First-principles data

When gaseous SiMe3(OMe) (name: methoxytrimethylsilane) is calculated with G0W0@ωB97X-D3(BJ)//ωB97X-D3(BJ), the binding energy of occupied level 7, counted from the highest, with levels of like energy grouped is 14.4 eV, the binding energy of occupied level 8, counted from the highest, with levels of like energy grouped is 14.9 eV, the binding energy of occupied level 9, counted from the highest, with levels of like energy grouped is 15.5 eV and the binding energy of occupied level 10, counted from the highest, with levels of like energy grouped is 17.1 eV.
We ran optB88-vdW//rev-vdW-DF2 on isomerization of the cyclic adsorbate cyclo[C(CH)CHCHCHCH]* to ring-opened CHCHCHCHCCH* on Ir(100) (remark: the same calculation in rev-vdW-DF2 missed its lab check) and found that its activation energy from the adsorbed reactant is 0.82 eV.
When a shorted capacitor of tetragonal (P4mm) PbTiO3 (001) on SrO-ended SrRuO3(001) and under Ir(001) (17 cation planes thick, ending in TiO2, cubic perovskite SrRuO3 and fcc Ir strained to fit the film, abrupt single-domain model, polarized away from the top interface, reached by spontaneous reversal from the opposite polarity, planes counted from the interface that the polarization points away from) is calculated with r2SCAN+rVV10 (remark: not checked against measurements), the polar cation–anion offset (out of plane, cation plane no. 13) is 0.28 Å, the polar cation–anion offset (out of plane, cation plane no. 14) is 0.35 Å, the polar cation–anion offset (out of plane, cation plane no. 15) is 0.26 Å, the polar cation–anion offset (out of plane, cation plane no. 16) is 0.32 Å and the polar cation–anion offset (out of plane, cation plane no. 17) is 0.20 Å.
We ran TASK on r2SCAN geometries on GaAlAs2 (P-4m2) with Be on 6.25% of the Ga sites (6.8×10²⁰ cm⁻³) (ordered alloy, periodic array of neutral dopants, at the undoped r2SCAN lattice, no spin-orbit coupling) (remark: not checked against measurements) and found that its dopant scattering strength for holes 0.21 eV from the band edge at scattering vector 0.55 Å⁻¹, as rms matrix element times cell volume is 15 eV Å³.
When a t-ZrO2 (101) slab in vacuum (P42/nmc, 6 cation layers) (1 Al replacing Zr plus 1 F replacing O per 45 Å² cell, dopants in the surface cation layer, no adsorbates, indices w.r.t. the 3.6 × 3.6 × 5.2 Å cell) is calculated with r2SCAN+rVV10 (remark: not checked against measurements), the shortest Al–F distance is 3.33 Å and the mean Δ(bond vector) far from dopants is 0.02 Å.
When a complex of Sc at the Al position and Ti at the Al position (Sc_Al–Ti_Al) in wurtzite aluminum nitride (charge -1, spin 1, about Cs symmetry, nucleus: Ti with 4 N at 2.03 to 2.22 Å, part of the defect and with the most spin) is calculated with PBEsol on HSE06 geometries (remark: transition-metal guests' couplings missed their lab check; the orbital term is left out, and may be large), the ⁴⁷Ti anisotropic hyperfine coupling b (A∥ = a + 2b) is -4.43 MHz.
We ran RPBE on rescaled r2SCAN geometries on an interstitial P atom (P_i) in hafnium mononitride (HfN) (space group Fm-3m, No. 225) (lowest-energy site, kick-out configuration with P on the N site, P coordinated by 1 N, host N displaced from lattice sites, P from PH3 releasing H2) (remark: not checked against measurements; the small cell strains the interstitial, raising its energy) and found that its solution energy without ZPE correction is 6.01 eV and its ZPE-corrected solution energy (ZPE from r2SCAN) is 5.88 eV.
We ran DFT-r2SCAN on cubic zinc-blende AlN with 8.33% of the cations substituted by Sr and 8.33% by Ti (zero stress, one Al40Sr4Ti4N48 special quasirandom structure (SQS)) (remark: not checked against measurements) and found that its energy above the wurtzite phase is 47.0 meV per formula unit.
When interstitial Na near the interface of HfO2/SiO2 on Si(001) (model 2) (2.8 Å into the amorphous SiO2 from interface 3, the second interface of SiO2 with HfO2, bonded to 2 O at charge +1) is calculated with DFT-HSE06 (remark: one site in one model), the net magnetic moment (spin only) in charge state +1 is 0.00 Bohr magnetons, the d(Na–O), shortest bond of the Na atom, q = +1 is 2.431 Å and the net atomic charge on the Na atom from IAO population analysis, charge state +1 is 0.87 e.
We ran LC-ωPBE-D3(BJ)/SMD//B3LYP-D4 on the Si–O bond-breaking reaction of water with SiF3-OSiH3 (a cluster mimicking SiO2) promoted by H2PO4⁻(aq) (1 M etchant, 3 more waters treated explicitly, associative channel) (remark: this method missed its lab check; the change with temperature is unreliable; another of the molecules may react from a side branch more easily) and found that its log10 of the Eyring rate constant per bond (s⁻¹) at 80 °C and 1 M etchant is 5.3.
We ran r2SCAN with half a core hole on an O atom (neighbours Zn at 1.92 Å (which has 4 O), Zn at 1.92 Å (4 O), Zn at 2.01 Å (4 O), Zn at 2.20 Å (4 O)) in amorphous InZnO_x (In/Zn = 1/2) (quenched, defect-free, sample ID 3, 1 eV broadening applied, energy calibrant: measured ZnO peak) (remark: such values missed their lab check; a learned potential made the glass) and found that its E_onset (O K-edge, σ = 0.25 Mb) is 531.73 eV, its centroid energy of the O K-edge absorption spectrum between 528 and 548 eV is 538.79 eV, its 1st peak energy in O K-XANES (of 3 peaks) is 534.4 eV, its absorption peak position E_peak at the O K edge (peak 2 of 3) is 537.7 eV and its oxygen K-edge NEXAFS peak position (3rd peak out of 3) is 547.1 eV.
When a C atom (bonded to 3 H and Si; one of 3 alike) of intact adsorbed SiHMe3 on clean anatase-TiO2(101) slab (adsorption density 0.86 nm⁻²) is calculated with PBEsol ΔSCF on r2SCAN+rVV10 geometries (remark: its lab check passed, but had no case like this), the C 1s binding energy (referenced to the vacuum level of the adsorbate-free surface, calibrated to one measured line) is 289.67 eV.